Within r2SCAN, tetragonal ZnCu2GeS4 in P-42m, #111 is found to have a bulk modulus of 83 GPa.
Within r2SCAN, rhombohedral Be6Mn2CrNb4 in R-3m, #166 is found to have a density of 5.98 g/cm³, an energy above competing phases of 97 meV/atom, a cohesive energy of 4.58 eV/atom and a states at Fermi level of 0.39 per eV per atom.
monoclinic YSbSe4 in C2/m, #12 was studied in r2SCAN+rVV10, where its density equals 5.39 g/cm³, its energy above competing phases equals 12 meV/atom and its cohesive energy equals 4.03 eV/atom.
orthorhombic VZr2SrN5 in Pnma, #62 was studied in PET-MAD, harmonic, on a structure that the potential relaxed and DFT didn't, where its lowest optical phonon at Γ (negative if imaginary) by a learned potential equals 61 cm⁻¹, its highest phonon at Γ without the LO shift by a learned potential equals 876 cm⁻¹, its lowest phonon among the waves that double the cell (negative if imaginary) by a learned potential equals 42 cm⁻¹, its most imaginary phonon (negative, or 0 if there is none) by a learned potential equals 0 cm⁻¹, its top of the phonon spectrum by a learned potential equals 899 cm⁻¹ and its mean phonon frequency by a learned potential equals 367 cm⁻¹.
Within r2SCAN, monoclinic ScSrO2 in P2_1/m, #11 is found to have a calculated band gap of 0.00 eV.
orthorhombic CuMn2(311) surface in Fddd, #70 was studied in r2SCAN, where its surface energy equals 1.75 J/m².
MnPo2 in R-3m was studied in r2SCAN+rVV10, where its energy of formation equals -0.22 eV per atom.
Within HSE06, Cs2AgVS4 in Fddd is found to have a calculated least direct gap of 2.65 eV, a density of 3.55 g/cm³ and an energy above competing phases of -34 meV/atom.
Within r2SCAN+rVV10, monoclinic Bi4Cd2Mg3Ca in C2/m, #12 is found to have a density of 6.74 g/cm³ and a cohesive energy of 2.41 eV/atom.
Within r2SCAN, orthorhombic TcTiO4 in Pnc2, #30 is found to have an energy of formation of -2.48 eV per atom.
Ru2O5 in C2/c was studied in r2SCAN, where its largest atomic moment equals 0.96 μB, its magnetisation equals 0.00 T, its size of the spin polarisation at Fermi level equals 0.00 % and its lead of parallel spins over the best other order equals -105 meV per magnetic atom.
Within r2SCAN, rhombohedral Be23Fe4B4 in R-3m, #166 is found to have a density of 3.34 g/cm³, a cohesive energy of 4.29 eV/atom and a states at Fermi level of 0.10 per eV per atom.
Within r2SCAN, InSnO3 in R-3 is found to have a density of 6.18 g/cm³, an energy above competing phases of 258 meV/atom, a cohesive energy of 4.34 eV/atom and a states at Fermi level of 0.08 per eV per atom.
Within r2SCAN, monoclinic Fe7As17 in C2/m, #12 is found to have an energy of formation of -0.06 eV per atom.
Co2NiGa3 in P-3m1 was studied in r2SCAN, where its net moment equals 0.31 μB per atom.
Within G₀W₀@HSE06 with spin-orbit coupling, orthorhombic IrZrAs in Pnma, #62 (start: HSE06) is found to have a margin of the class by G0W0 of 0.18 eV, an inversion energy by G0W0 (negative if inverted) of -2.21 eV and a lasting inversion energy by G0W0 of -0.18 eV.